With Boltzmann equation in r²SCAN, we obtain for tetragonal Pt2BiLiO4 (P4/nmm, No. 129) (temperature: 300) a r²SCAN-calculated mean κ_ph at 300 K of 12.2 W/m·K.